DFT results

r²SCAN predicts that a neutral F-site vacancy (VF) (site 2 of 3) in MoLi2OF5 (No. 8) (27-atom cell, from the pure elements) has an E_form of 5.1 eV. LDA+SOC predicts that Cu6Pt2Mn (No. 12) (remark: not the ground state) has a magnetic moment of 0.4 μB per atom.